DFT results

formula & symmetry & system & functional & remark & result \\
\hline
InGaZnO$_{4}$ (indium gallium zinc oxide) & P2/m & $\mathrm{Pt_{Ga}}$, with its cations ordered, net spin 0 μB at charge +1 and 1 μB at charge 0 & HISS & this method missed its lab check & trap level E$_{t}$ − E$_{v}$ (+/0) 1.71 eV; donor ionization energy (+/0) 2.33 eV \\
α-cristobalite SiO2(101) with 4.9 single silanols per nm² & - & reaction O-MoCl2(OH)2* + H2O → O-MoCl(OH)3* + HCl (co-reactant's ligand exchange; following O-H* + MoCl5 → O-MoCl4* + HCl and then O-MoCl4* + H2O → O-MoCl3(OH)* + HCl and then O-MoCl3(OH)* + H2O → O-MoCl2(OH)2* + HCl; the grafted Mo is bonded to one O of the surface), 1.63 nm² cell & transition-state theory on r2SCAN+rVV10 & this method missed its lab check on barriers; a lower path may exist; other bonds change too; the products lie above the transition state & log10[k(300 °C)/s⁻¹], starting from the adsorbed state 6.5; log10[k(400 °C)/s⁻¹], starting from the adsorbed state 7.4 \\